Calculated properties

1. quartz (SiO2) [P3221], defect pair of P substituting for Si and C substituting for O (PSi–CO), charge +1, spin 1, about C1 symmetry, nucleus: O with 1 P at 1.53 Å and 1 Si at 1.68 Å, 2.66 Å from the atom with the most spin: DD-PBE0 on HSE06 geometries isotropic ¹⁷O hyperfine coupling a -9.88 MHz, axial ¹⁷O hyperfine coupling b (A∥ = a + 2b) -3.82 MHz, quadrupole coupling eQVzz/h of ¹⁷O -7.36 MHz, net spin on the atom (in its Voronoi cell) 0.048 electrons